hydroxylated bixbyite Y2O3(111), with 3.1 bridging OH per nm², surface Y atom (bonded to 5 O, and to 2 C of the adsorbate; 1.6 Å below the adsorbate-free surface's top heavy atom) beside the adsorbed product of the step OH* + aniline → NHPh* + H2O, coverage 0.52 per nm²
functional: PBEsol ΔSCF on r2SCAN+rVV10 geometries
remark: its lab check passed, but had no case like this; its calibration, in a metal, may not carry over; the product may have lower forms; less sure for a transition metal in a compound
Y 3d5/2 core-electron binding energy (CEBE) from the adsorbate-free substrate's vacuum level on a scale anchored to one measured line: 160.03 eV